ωB97X-D3(BJ) predicts that gaseous WMe⁺ (quintet, cation of: methyltungsten) has a d(W–C) of 2.001 Å. ωB97X-D3(BJ) predicts that gaseous WPhCl5⁺ (doublet, cation of: pentachloro(phenyl)tungsten) has a W–C distance (center to ligand) of 2.203 Å, a minimum center–ligand bond length r(W–Cl) of 2.237 Å, a maximum centre-to-ligand W–Cl distance of 2.341 Å, a C-W-Cl bond angle (min.) of 65 °, a maximum C-W-Cl angle of 152 ° and a minimum Cl-W-Cl angle of 87 °. ωB97X-D3(BJ) gives the gas-phase ligand exchange WH2Cp2 + AlH3 → WH3Cp + AlH2Cp a bond length r(W–C) (reactant 1, reacting bond) of 2.22 Å, a Mayer bond index for the W-C bond that reacts in the first reactant of 2.46, an atomic charge of W in the first reactant from Hirshfeld population analysis of 0.17 e, a reacting Al-H bond distance in reactant 2 of 1.59 Å, an Al-H Mayer BO (reacting bond, reactant 2) of 0.95 and a q_Hirshfeld(Al) in reactant 2 of 0.49 e. ωB97X-D3(BJ) predicts that gaseous W(tBu)Cl5 (name: (tert-butyl)pentachlorotungsten) has a W–C distance (center to ligand) of 2.212 Å, a minimum center–ligand bond length r(W–Cl) of 2.260 Å, a maximum centre-to-ligand W–Cl distance of 2.346 Å, a C-W-Cl bond angle (min.) of 77 °, a maximum C-W-Cl angle of 156 ° and a minimum Cl-W-Cl angle of 78 °. ωB97X-D3(BJ) gives the gas-phase ligand exchange WO2Cl2 + Al(CH3)3 → WO2(CH3)Cl + Al(CH3)2Cl a new W–C bond length in the first product of 2.10 Å, a MBO(W–C) for the new bond in the first product of 1.06, a q_W (Hirshfeld, product 1) of 0.79 e, a d(Al–Cl) of the new bond in the second product of 2.11 Å, a BO_Mayer(Al–Cl) of the new bond in product 2 of 1.14 and a Hirshfeld charge of the aluminum atom in the second product of 0.58 e. ωB97X-D3(BJ) predicts that the gas-phase protolysis WH2Cp2 + HCl → WH2CpCl + CpH has a bond length r(W–C) (reactant 1, reacting bond) of 2.22 Å, a Mayer bond index for the W-C bond that reacts in the first reactant of 2.46, an atomic charge of W in the first reactant from Hirshfeld population analysis of 0.17 e, a reacting H-Cl bond distance in reactant 2 of 1.28 Å and a H-Cl Mayer BO (reacting bond, reactant 2) of 0.99.